First-principles data

According to r2SCAN+D3(BJ), Ta substituting for Nb (site 1 of 2) in Nb2WMoS8 in Pm (1 in 4) has a density of states within about 0.4 eV of the Fermi level of 0.436 states/eV per atom.
According to DFT (r2SCAN), a Ga substitutional on Si (3-fold site) in CeCoSi$_2$ in No. 63 (1 out of 16) has a substitution energy of 0.48 eV.
At the GFN1-xTB (tight binding) level, SnGe$_6$Si in No. 82 shows a calculated band gap of 0.00 eV.
At the hybrid DFT (HSE06) level, Ag$_2$Cu$_3$ in No. 129 shows a density of states within about 0.2 eV of the Fermi level of 0.255 states/eV per atom.
At the SevenNet-l3i5 (machine-learned potential) level, Au$_8$Zn$_2$Sn in No. 12 (remark: without LO-TO splitting) shows a highest zone-center phonon frequency of 145 cm⁻¹.
At the DFT (r2SCAN) level, the (11$\bar{2}$0) surface plane of Rb$_4$SSe in No. 166 (11.0 Å slab) shows an ionization potential of 3.37 eV.
According to DFT (r2SCAN), Al substituting for In in Cu3In in C2/m (1 in 8) has a density of states within about 0.4 eV of the Fermi level of 0.273 states/eV per atom.
According to DFT (r2SCAN), Pd4AuSnAs2 in Immm (remark: doubtful: it relaxed to a cell whose proportions differ from the given one's by over 8%) has a formation energy of -0.28 eV per atom.